Calculated properties

Crystal & Symmetry & Functional & Ratio of bulk modulus to shear modulus & Speed of sound (longitudinal) [km s⁻¹] & S-wave velocity V$_S$ [km s⁻¹] & Average sound velocity [km s⁻¹] & T$_D$ [K] & Minimum lattice contribution to the thermal conductivity [W/mK] \\
\hline
Cu$_2$VO$_7$As & Cm & r²SCAN & 1.97 & 4.72 & 2.60 & 2.89 & 370 & 1.0 \\